Crystal & Space group & Theory & Result \\
\hline
CsSbO2 & C2/c, No. 15 & PBEsol, with HSE06's band energies & electron momentum relaxation time 5 fs; electron mobility μe along the most favorable axis, from full electron–phonon matrix elements 12 cm2/V·s; conduction-band density-of-states mass from the HSE06 band structure 1.69 m₀; product of the electron mobility and the 3/2 power of the relative DOS effective mass 19 cm2/V·s \\
sodium samarium selenide (NaSmSe2) & R-3m, No. 166 & PBEsol, with HSE06's band energies & electron momentum relaxation time 14 fs; electron mobility μe along the most favorable axis, from full electron–phonon matrix elements 55 cm2/V·s; conduction-band density-of-states mass from the HSE06 band structure 1.19 m₀; absolute value of the Seebeck coefficient S at n = 10¹⁸ cm⁻³ (n-type, same model) 480 uV/K; product of the electron mobility and the 3/2 power of the relative DOS effective mass 65 cm2/V·s; hole transport relaxation time τh 9 fs \\